1. amorphous InGaZnO4 of low density (5.53 g/cm³), O atom (bonded to 2 In and 1 Ga at 1.82 to 2.20 Å), defect-free, quenched sample 1: LAK on r²SCAN geometries (remark: such values missed their lab check; a learned potential made the glass) ¹⁷O quadrupolar coupling constant C_Q 4.28 MHz
2. amorphous In-Ga-Zn oxide (In:Ga:Zn = 4:2:3), O atom (bonded to 4 In; 3.91 Å from the defect) at interstitial H (charge +1; as a hydroxyl; nearest metals Zn at 2.5 Å, Zn at 2.7 Å, Zn at 2.8 Å, In at 2.9 Å and Ga at 3.6 Å): DFT (r2SCAN) (remark: such values missed their lab check; a learned potential made the glass) ¹⁷O quadrupolar coupling constant C_Q 1.53 MHz, quadrupolar asymmetry 0.77